Simulation summary

With TASK, we obtain for a regular Si–Si bond with an extra F near the interface of SiO2 on Si0.5Ge0.5(001) at its own relaxed lattice constant (located in Si0.5Ge0.5, interface 2 at a distance of 0.7 Å) (remark: one site in one model; the passivant doesn't stay bonded at the defect; the same calculation in HSE06 missed its lab check) a thermodynamic charge transition level ε(+1/-1) referenced to the Si0.5Ge0.5 valence band maximum of 0.18 eV.
With HISS, we obtain for V_Si near the interface of Si0.5Ge0.5 grown pseudomorphically on Si(001) (at a depth of 3.4 Å in the Si from interface 1) (remark: one site in one model; the defect moves or rebonds away from this site; the same calculation in HSE06 missed its lab check) a thermodynamic charge transition level ε(0/-1) referenced to the Si0.5Ge0.5 valence band maximum of 0.37 eV and a thermodynamic charge transition level ε(-1/-2) referenced to the Si0.5Ge0.5 valence band maximum of 0.63 eV.